Calculated properties

Within rev-vdW-DF2, AlH3 adsorbed on Al-terminated Ni2Al3(10-11) is found to have a ZPE change on adsorption of 0.09 eV, an adsorbate net charge from Bader charge analysis of -1.37 e, a Δφ on adsorption at 1.21 nm² per adsorbate of 0.19 eV and a wavenumber of the stiffest harmonic adsorbate mode of 1353 cm-1.
Within rev-vdW-DF2, MoOBr on the Si-terminated (110) surface of Mo$_{5}$Si$_{3}$ is found to have a ZPE change on adsorption of 0.03 eV, an adsorbate net charge from Bader charge analysis of -1.06 e, a Δφ on adsorption at 1.01 nm² per adsorbate of -0.25 eV and a wavenumber of the stiffest harmonic adsorbate mode of 461 cm-1.
CH2CHCHCCH2 adsorbed on Al/Cu-terminated η2-CuAl(001) (axes b < c < a) was studied in rev-vdW-DF2, where its ZPE change on adsorption equals 0.03 eV, its adsorbate net charge from Bader charge analysis equals -1.84 e, its Δφ on adsorption at 1.23 nm² per adsorbate equals -0.16 eV and its wavenumber of the stiffest harmonic adsorbate mode equals 3036 cm-1.
Within rev-vdW-DF2, Al(CH$_{3}$)Cl$_{2}$ on the Al-terminated (100) surface of NiAl is found to have a ZPE change on adsorption of 0.01 eV, an adsorbate net charge from Bader charge analysis of -1.30 e, a Δφ on adsorption at 1.0 nm² per adsorbate of 0.07 eV and a wavenumber of the stiffest harmonic adsorbate mode of 3014 cm-1.
Within rev-vdW-DF2, CpH adsorbed on Rh(100) is found to have a ZPE change on adsorption of -0.02 eV, an adsorbate net charge from Bader charge analysis of -0.12 e, a Δφ on adsorption at 1.16 nm² per adsorbate of -0.83 eV and a wavenumber of the stiffest harmonic adsorbate mode of 3090 cm-1.